Computed values

According to r2SCAN meta-GGA, La₈RhPd₂ in C2/m has a saturation magnetization of 0.021 T and a spin polarization of the density of states at the Fermi level of 1 %. According to r2SCAN+rVV10, C₉H₈N₂O in P-1 has an electron effective mass along a direction 10° from [1−10] of 3.4 mₑ, an electron effective mass along a direction 24° from [110] of 5.6 mₑ and an electron effective mass at 5° from the normal to the ab plane of 18 mₑ. At the r2SCAN meta-GGA level, Hf₂ZrBi in P4/mmm shows an interband ε_2 at 0.5 eV of 28, an interband ε_2 at 0.75 eV of 21, an interband ε_2 at 1 eV of 30, an interband ε_2 at 1.25 eV of 19, an interband ε_2 at 1.5 eV of 18 and an interband ε_2 at 2 eV of 19. According to r2SCAN meta-GGA, LaPd in Cmcm has a C44 of 26.6 GPa, a C55 of 20.1 GPa and a C66 of 16.1 GPa. According to r2SCAN shifted to the HSE06 gap, Li2Mg3NpS6 in C2/m has a n (λ = 589 nm, E at 12° to b) of 2.36, an index of refraction at 14° to the a-axis for a wavelength of 589 nm of 2.37 and a refractive index at 589 nm for light polarized nearly perpendicular to the ab plane of 2.42. At the r2SCAN meta-GGA level, CaScIn₄O₈ in R3m shows a bulk modulus B_0 of 139 GPa. At the r2SCAN meta-GGA level, Y₄ScCu₅ in P4/mmm shows a bulk modulus B_0 of 78 GPa. According to r2SCAN shifted to the HSE06 gap, Ba₃ZnB₅O₁₀(PO₄) in Pmn2₁ has a refractive index n_a at 589 nm of 1.70, an index of refraction along b at a wavelength of 589 nm of 1.69 and a real part of the refractive index for E ∥ c at 589 nm of 1.67. At the r2SCAN+rVV10 shifted to the HSE06 gap level, Na₂TlAcBr₆ in R3 shows a RI at 589 nm (polarization ⊥ c) of 1.88 and a real part of the refractive index for E ∥ c at 589 nm of 1.86. According to r2SCAN+rVV10, Ag₈GeTe₆ in P1 has an Ag 4d electron count per atom (filled states) of 9.9, a DOS-weighted average of E − E_VBM over occupied Ag 4d states of -4.33 eV, a Ge 4s electron count per atom (filled states) of 1.4, a DOS-weighted average of E − E_VBM over occupied Ge 4s states of -9.85 eV, a Ge 4p electron count per atom (filled states) of 2.5 and a Te 5s electron count per atom (filled states) of 1.8. According to HSE06 hybrid DFT, Na₂TbInCl₆ in R3 (remark: 4f levels left out) has a calculated E_g (direct) of 4.60 eV. At the r2SCAN meta-GGA level, La2AgZn3Ge4 in P-4m2 shows a perceptual lightness L* of 80, an a* value of 0.00, a colour coordinate b* of -1 and a C*_ab of 1. According to r2SCAN meta-GGA, Ba₂AuGa₇ in P4mm has a density of states at the Fermi level of 0.28 per eV per atom. At the r2SCAN meta-GGA level, PdAl₂ in I4/mmm shows a ratio of absorption cross-section to particle volume for a small sphere suspended in water at wavelengths of 400 to 700 nm of 13 μm²/μm³ and a ratio of absorption cross-section to particle volume for a small sphere suspended in water at wavelengths of 700 to 1350 nm of 4.0 μm²/μm³. According to r2SCAN+rVV10, RbOH·3H2O in P21/c has a calculated E_g (direct) of 5.22 eV. At the r2SCAN meta-GGA level, NaEuO₂ in C2/c shows a degree of spin polarization of the current of 100 %.